crystal; space group; system; functional; remark; result
La2MnPd3P4; P-4m2; -; DFT-PBEsol; not the ground state; formation energy -1.00 eV per atom
Na6PO5Br; F-43m; -; RPA@r2SCAN; doubtful: it includes the strain energy of another functional's geometry; formation energy -2.10 eV per atom
Ca6Cr2O; Fm-3m; -; PET-OMat-S (machine-learned potential); not the ground state; "longitudinal speed of sound in a polycrystal 4.510 km/s; transverse speed of sound in a polycrystal 2.446 km/s; elastic Debye temperature 264.8 K"
ZrTiSSe3; Pm; uniaxially strained by +1.5% along [001]; r2SCAN+rVV10; -; "energy relative to the unstrained cell 1.754 meV/atom; uniaxial stress, positive in tension 1.733 GPa"
digallium pentatelluride (Ga2Te5); Cmc21; uniaxially strained by +0.8% along [100]; r2SCAN+D3(BJ); -; volume 32.4 Å³ per atom
InAlBP3; Imm2; -; DFT-PBEsol; -; hole mass (harmonic mean over directions) 0.234 m_e
ZnLuAlSe4; I-4; -; HSEsol; -; calculated band gap 3.32 eV
Nb5MnIr4; P4/mmm; -; PET-OMat-S (machine-learned potential); doubtful: the cell is unstable against strain in DFT; bulk modulus 237 GPa
Sr3PbHf2O9; P-3m1; -; DFT (r2SCAN); doubtful; hole mass (harmonic mean over directions) 1.233 m_e
ZrPd3Ge4; Pm; -; MACE-MPA-0 (machine-learned potential); doubtful: it relaxed to a cell whose proportions differ from the given one's by over 8%; "shear modulus (Hill average) 24.16 GPa; Young's modulus (Hill average) 67.43 GPa; Poisson's ratio (Hill average) 0.396; longitudinal speed of sound in a polycrystal 4.111 km/s; transverse speed of sound in a polycrystal 1.709 km/s; elastic Debye temperature 221.3 K"
KNa2Au3AsP; P1; -; r2SCAN0; -; calculated band gap 1.28 eV
Hf2PdNi3Al2; P3m1; uniaxially strained by -1% along [11-20]; DFT (r2SCAN); -; "lattice constant a 4.099 Å; lattice constant c 8.179 Å; density 9.744 g/cm³; mean distance to the nearest neighbour 2.495 Å; shortest distance from Al to its first shell of neighbours 2.426 Å; longest distance from Al to its first shell of neighbours 2.527 Å"
C16H4F6P2Se2; P-1; at a pressure of 1.5 GPa; r2SCAN+D3(BJ); -; volume 11.6 Å³ per atom
SiGeO4; P21; -; hybrid DFT (HSE06); -; calculated smallest direct gap 5.885 eV
LaAlSi2; P-3m1; -; PBEsol+SOC; -; density of states within about 0.2 eV of the Fermi level 0.313 states/eV per atom
PbHgS2; P3m1; -; DFT (r2SCAN); -; "density 7.279 g/cm³; mean distance to the nearest neighbour 2.618 Å; lattice constant a 4.181 Å; lattice constant c 7.111 Å; mean distance from the Pb site to its 6 nearest neighbours 3.016 Å"